clean (001)-oriented C54 TiSi₂ surface, Hf atom (bonded to 4 I, and to 2 Si and 2 Ti of the surface) of intact adsorbed HfI4, adsorbate coverage of 0.64 per nm² | r2SCAN+rVV10 (remark: the thin slab distorts; the surface is metastable, as it has a lower form) | shortest Hf-I bond distance 2.82 Å | distance from Hf to its farthest bonded I neighbor 3.06 Å | hafnium–silicon bond distance to the surface 2.59 Å | hafnium–titanium bond distance to the surface 3.23 Å | vertical offset Δz from the highest non-H atom of the pre-adsorption surface 2.2 Å